freestanding rutile-type GeO2 (P42/mnm) nanosheet with (001) faces and a thickness of 3 cation layers, uncovered surfaces, symmetry kept fixed / r2SCAN+rVV10 (remark: not checked against measurements; keeps its phase only while its symmetry is held) / tensile (+) or compressive (−) surface stress along the cell's 4.40 Å axis: 4.14 N/m / surface stress τ transverse to the 4.40 Å unit-cell edge (τ > 0 tensile): 4.13 N/m / absolute off-diagonal component of the surface stress tensor, with one axis along the 4.40 Å cell edge: 4.51 N/m